Calculated properties

compound & symmetry & system & functional & remark & work function [eV] & experiment \\
\hline
CuAuSn & - & (001) film, about 13 Å thick, with Pb for the outermost Sn & DFT-PBE & doubtful & 4.0 & - \\
La2PI2 & P-3m1 & sheet, 3 layers & PBE+D3 & - & 4.3 & - \\
NiSi2 & Fm-3m & (110) surface, 9.5 Å film & DFT-PBEsol & - & 4.8 & NiSi2 (Fm-3m): work function 5.03 eV \\
TiGa3 & - & (100) film, about 8 Å thick, with Si for the outermost Ga & DFT-PBEsol & - & 4.5 & - \\
trigonal Al2 Cu1 & #164 & (11-20) face, 7.1 Å slab & DFT-PBEsol & - & 4.3 & - \\
orthorhombic Ba1 Sn1 & #63 & (001) face, 9.5 Å slab & DFT-PBE & - & 3.0 & - \\
cubic Ga1 Lu2 Mg1 & #225 & (110) face, 7.5 Å slab & SCAN & - & 4.0 & - \\
orthorhombic N3 Ti2 Zr1 & #71 & (010) face, 4.4 Å slab & DFT-PBEsol & - & 2.2 & - \\
B2 ScRu & #221 & (110) face, 6.7 Å slab & DFT-PBE & - & 4.2 & - \\
O3-sodium cobalt oxide & #166 & (11-20) face, 8.8 Å slab & DFT-PBE & - & 3.3 & - \\
orthorhombic C1 N2 Nb1 Ta2 & #38 & (010) face, 18.5 Å slab & DFT-PBE & - & 4.5 & - \\
tetragonal Hf1 Se4 Sn1 & #88 & (001) face, 13.7 Å slab & DFT-PBE & - & 5.9 & - \\
L10 CoPt & - & (101) face, 10.9 Å slab & DFT (LDA) & - & 5.6 & - \\
Pt & Fm-3m & (001) surface, 5.9 Å film & DFT-PBEsol & - & 5.8 & Pt (Fm-3m): work function 5.4 eV (approximate) \\
AuSe & C2/m & (010) surface, 3.7 Å film & DFT-r2SCAN & - & 4.1 & - \\
rhombohedral N1 Te2 Ti1 Zr1 & #160 & 2D sheet, 1 monolayer & optB88-vdW & doubtful & 3.9 & - \\
hexagonal zirconium mononitride & #194 & (10-10) face, 13.8 Å slab & DFT-PBE & - & 3.4 & ZrN (Fm-3m): work function 3.9 eV \\
tetragonal Al5 Ni1 Pt2 Ru2 & #99 & (110) face, 8.7 Å slab & DFT-PBE & - & 4.8 & - \\
NbWTe4 & - & sheet & DFT-PBEsol & - & 5.0 & - \\
Cr1 Ge2 Te6 W1 & - & 2D sheet & DFT-PBEsol & - & 4.6 & - \\
L10 PdPt & - & (101) face, 6.7 Å slab & DFT-PBEsol & - & 5.6 & - \\
trigonal hafnium ditelluride & #164 & 2D sheet, 5 ML & rev-vdW-DF2 & - & 5.0 & - \\
monoclinic Ge5 Mo1 Si1 W2 & #5 & (001) face, 13.5 Å slab & RPBE & - & 4.2 & - \\
Hf1 S4 Sn1 & - & point defect Cl_S (next to 2 Hf and 1 Sn) in a sheet, 4.17% Cl substitution & DFT-PBEsol & - & 5.9 & - \\
trigonal Te & P3121 & (0001) surface, 4.0 Å film & PBE+D3(BJ) & - & 4.1 & Te (A8, P3121): work function 4.73 eV (thermionic) \\
tungsten telluride & - & 2D sheet & DFT-PBE & - & 4.4 & - \\
Ag1 Cu2 Sn1 & - & film with its surfaces parallel to the (100) planes, slab thickness of about 9 Å, indexed in the ordered cell, Sn atoms nearest the surface replaced with Ta & DFT-PBE & - & 4.7 & - \\
orthorhombic As2 B3 Sb1 & #44 & (010) face, 5.2 Å slab & DFT-PBEsol & - & 5.1 & - \\
tetragonal In1 Ni2 Sc2 & #127 & (100) face, 10.6 Å slab & DFT-PBE & - & 3.3 & - \\
monoclinic Ge1 Ni1 Pt1 Si1 & #4 & (100) face, 4.9 Å slab & DFT-r2SCAN & - & 4.8 & - \\
tetragonal La1 Ru1 Si3 & #107 & (100) face, 6.4 Å slab & DFT-r2SCAN & - & 4.0 & - \\
tetragonal Pd1 Si2 Sr1 Zn1 & #119 & (100) face, 4.3 Å slab & DFT-PBE & - & 3.1 & - \\